Calculated properties

According to r²SCAN, PtCoOSe (R3m) (remark: doubtful) has a density of states within about 0.2 eV of the Fermi energy of 0.292 states/eV per atom.
At the PBE+D3(BJ) level, ordered In0.4Ga0.4Al0.2Sb (Imm2) ((001) biaxial strain, ε = -3%) (remark: doubtful: the gap is so narrow that the bands may be crossed or inverted) shows a calculated E_gap of 0.12 eV.
At the vdW-DF2 level, Sr2TiFeO6 (Fm-3m) (uniaxial strain ε = +3% along [110]) (remark: doubtful) shows a density of states within about 0.2 eV of the Fermi energy of 0.206 states/eV per atom, a spin polarization around the Fermi energy of 47.56 % and a largest atomic spin magnetic moment of 3.152 μ_B.
According to r²SCAN, yttrium orthoniobate (P21) (ε = +2.25% along [001], all other strain components zero) has a harmonic mean of the directional hole effective masses of 1.863 m_e.